Crystal; Space group; Case; Theory; Remark; Cell volume per atom [Å³ per atom]
AlFeBi2O6; R3; uniaxially strained by -1.5% along [0001]; PBEsol; not the ground state; 11.6
Bi2O2S; I4/mmm; -; PBE; -; 18.5
Ge2HfNbO6; I4mm; at a pressure of 6 GPa; PBEsol; -; 12.7
WNbS2Se2; P3m1; -; LDA; -; 18.7
NbTaP2; P3m1; -; PBE; -; 19.6
Si3CGe2; P3m1; -; PBEsol; -; 17.3
AlLaSi; I41md; (001) in-plane biaxial strain of -1%; PET-OMat-S (machine-learned potential); -; 22.6
Au2LiCsCl6; I-4m2; -; PBEsol; -; 27.7